1. a free-standing (10-10) film of 12 cation layers cut from α (corundum, R-3c) Al2O3, indexed on a 4.8 × 4.8 × 13.0 Å cell, with 6 H2O taken up on each face per 62 Å² cell: LDA on r²SCAN+rVV10 geometries (remark: not checked against measurements) energy relative to the bulk α (corundum, R-3c) phase and free H2O at 0 K -131.2 meV per cation